Formula, Space group, Case, Method, Result
tetragonal NbSi8W3, "P4/mmm, no. 123", -, r²SCAN+SOC, DOS within ~0.4 eV of EF 0.182 states/eV per atom
monoclinic CuNb3Rh2, "C2/m, no. 12", -, PBEsol, DOS within ~0.4 eV of EF 0.869 states/eV per atom; max. Γ phonon freq. (computed cell) 260.1 cm⁻¹; excess enthalpy over a mechanical mixture of P2/m NbRh and P2/m NbCu -3.227 meV atom⁻¹
orthorhombic ordered ScZrSi0.5Ge1.5As2, "Fmm2, no. 42", -, PBEsol, DOS within ~0.4 eV of EF 0.512 states/eV per atom; max. Γ phonon freq. (computed cell) 278.0 cm⁻¹; excess enthalpy over a mechanical mixture of P4mm ScZrGe2As2 and P4mm ScZrSi2As2 2.807 meV atom⁻¹
Ti4Bi2Sb5As, Amm2, -1.2% biaxial strain in the (010) plane, HSEsol, DOS within ~0.4 eV of EF 0.261 states/eV per atom; E(ε) − E(0) 4.205 meV atom⁻¹; avg. in-plane stress (+ = tension) -2.712 GPa
Au10InSn, C2/m, -, WC, DOS within ~0.4 eV of EF 0.312 states/eV per atom
orthorhombic ordered YNi2GeSb0.5As0.5, "Amm2, no. 38", -, MS-B86bl, DOS within ~0.4 eV of EF 0.468 states/eV per atom
Sc6LiCd2Ga3, Immm, -, PBEsol, DOS within ~0.4 eV of EF 0.729 states/eV per atom; G_VRH 43.08 GPa; VRH-averaged elastic modulus E 108.6 GPa; max. Γ phonon freq. (computed cell) 368.7 cm⁻¹; excess enthalpy over a mechanical mixture of Fm-3m Sc2CdGa and Fm-3m Sc2LiGa -10.01 meV atom⁻¹; Poisson's ratio (Hill) 0.261
hexagonal C2STa3, "P63/mmc, no. 194", -, WC, DOS within ~0.4 eV of EF 0.331 states/eV per atom